- CaSnTe₂ (space group #15): r2SCAN+rVV10 G 26 GPa, Young modulus 66 GPa
- ZnV2O6 (space group Pbcn): r2SCAN calculated density 4.84 g/cm^3, signed distance to the hull of all other phases (positive above) 11 meV atom⁻¹, energy of cohesion 5.42 eV per atom; vs measured: ZnV2O6 (C2): density 4350 kg/m³, or 4.35 g/cm³